Task: estimate the r2SCAN meta-GGA result for BeSi4O9 [C2].
Answer: formation energy -2.99 eV per atom